Crystal, Case, Functional, Remark, "Fermi contact coupling of 29Si at the atom carrying the most spin, charge state +1 [MHz]"
near-interface V_C at SiO2/4H-SiC(1-100), "distance to interface 2: 1.2 Å, within 4H-SiC, site coordination: 4 Si", HSE, one site in one model; this method missed its lab check, -1375.9
Si vacancy near the interface between SiO2 and relaxed Si0.5Ge0.5(001), "at a depth of 4.9 Å in the Si0.5Ge0.5 from interface 2, with 2 Ge + 2 Si as nearest neighbors", HSE, one site in one model; this method missed its lab check, -274.6